Calculated properties

Formula, Symmetry, Case, Functional, Remark, Result
(110) Cu2HgGeS2Te2 surface, Fmm2, thickness t = 11.6 Å, DFT-LDA, -, electron affinity 4.59 eV
Y2Pd5Ag, I4/mmm, "neutral Y-on-Ag antisite, vs. pure elements, 32 atoms/cell", r2SCAN meta-GGA, -, defect formation energy 1.22 eV
La3Tl4Sn2, C2/m, -, r2SCAN meta-GGA, -, unit-cell edge length a 12.46 Å; lattice constant b 4.789 Å; c-axis lattice parameter 9.493 Å; density ρ 8.834 g/cm3; mean nearest-neighbour (NN) spacing 3.068 Å; lattice angle β of the conventional cell 102.4 deg
Mg3MnO4, Cmmm, "Ni dopant on a Mn site, site fraction 1/8", DFT-LDA, doubtful, theoretical maximum bandgap in the neighbourhood of the Fermi energy 0.956 eV
Hf3GeO8, P2/m, "neutral Hf vacancy (site 2 of 2), 24-atom cell, from the pure elements", SevenNet-0 (machine-learned potential), -, defect formation energy 15.48 eV
(100) Cs2MgSnTe4 surface, I-42m, thickness t = 4.5 Å, N12-SX, -, electron affinity 3.05 eV
(100) SrBe2N2 surface, I4/mcm, thickness t = 8.4 Å, PET-OMat-S (machine-learned potential), -, surface energy per unit area 1.95 J m-2
ordered In0.25Ga0.75As, P3m1, "neutral In-on-As antisite (site 2 of 4), vs. pure elements, 32 atoms/cell", PET-MAD-S 1.6 (machine-learned potential), -, defect formation energy 2.28 eV
NbBr2I2, Immm, "S dopant on a Br site, site fraction 1/12", HSE06+D3(BJ), -, theoretical maximum bandgap in the neighbourhood of the Fermi energy 1.539 eV; theoretical E_LUMO − E_HOMO 1.539 eV; total magnetic moment per cell 1 μB; maximum spin magnetic moment on a single atom 0.651 μB
Mg2CdHgSe4, P3m1, -, DFT-LDA, -, reciprocal of the direction-averaged inverse hole effective mass 0.139 m0
Y2IrNi3Ga4, C222, "Cu dopant on a Ni site (4-fold site), site fraction 1/9", GGA-PBEsol, -, substitutional energy 0.39 eV
(110) Al2CO surface, I-42d, thickness t = 7.8 Å, LAK, doubtful: it includes the strain energy of another functional's geometry, surface energy per unit area 2.03 J m-2